When Cs4UO5 (space group I4/m) is calculated with DFT (r2SCAN), the m_h (∥ ab) is 10 m_0 and the hole eff. mass (c direction) is 22 m_0.